Computed values

Task: estimate the DFT (r2SCAN) result for CdZnSnSb2Te in P3m1 (temperature: 300, doping: 20).
Answer: calculated signed gap of the bands employed (below zero for overlapping bands) -0.10 eV